Calculated properties

formula, symmetry, theory, remark, electron effective mass m* [m_0]
monoclinic Fr2Na3I5, C2/m, r2SCAN meta-GGA, -, 0.31
orthorhombic Ba3SSe2, Immm, DFT (PBEsol), doubtful, 0.40
orthorhombic MgScGaO4, Imma, HLE17, -, 0.54
triclinic YVS4, P-1, r2SCAN+D3(BJ)-ATM+SOC, doubtful, 2.05
triclinic In5GaAs3PSb2, P1, HISS, -, 0.05
monoclinic BaCaC4N4S4, C2, DFT (PBEsol), -, 1.52
CsLiCdO2, C2/m, N12, -, 0.34
cubic LiZrIrSn, F-43m, HSE06 hybrid DFT, doubtful, 5.23
TiAuGa, F-43m, r2SCAN meta-GGA, -, 0.81
KIrSe2, P-3m1, TM, -, 0.36
vacancy-ordered double perovskite Cs2ZrBr6, Fm-3m, rev-vdW-DF2, doubtful, 1.62
rhombohedral Cs2K2ZnSb2, R-3m, r2SCAN meta-GGA, -, 0.28
rhombohedral BaHgS2, R-3m, DFT (PBEsol), -, 0.41
LiAgGa2S4, I-42m, mBEEF, -, 0.28
cubic BaSrSn, F-43m, HSE06 hybrid DFT, -, 0.84
trigonal Ba2CaSrNb2O9, P-3m1, HSE06 hybrid DFT, -, 0.87
La2Al2Se3S, Pm, DFT (PBEsol), -, 0.36
Rb3VO4, P-43m, DFT (PBEsol), -, 0.82
ZnIn3BiTe4, P1, r2SCAN meta-GGA, -, 0.09
GeSSe, I212121, DFT-LDA, doubtful: it relaxed to a cell whose proportions differ from the given one's by over 8%, 0.40
trigonal Ca2PbTe3, P-3m1, DFT-LDA, -, 0.43
tetragonal Al2Se5, I4/m, DFT-LDA, -, 0.56
Mg7S5SeTe, R3m, r2SCAN meta-GGA, -, 0.33
trigonal RbHgBiBr6, P312, r2SCAN meta-GGA, -, 0.84
Ca3Al2Se6, R3, r2SCAN meta-GGA, -, 0.32
KNa3O2, P-4m2, HSE06 hybrid DFT, -, 0.38
monoclinic Ba3SrCaO5, Cm, HSEsol+SOC, doubtful, 0.55
monoclinic Cu2CdSiS3Se, Cm, DFT (PBEsol), -, 0.15
tetragonal InAl4P5, I-4, DFT (PBEsol), doubtful, 0.33
CaGeBr4, C2/m, r2SCAN+rVV10, -, 0.49
monoclinic Au2Al2SSe3, C2, r2SCAN meta-GGA, -, 0.34
tetragonal RbKCa2P2, P4mm, HSE06 hybrid DFT, -, 0.28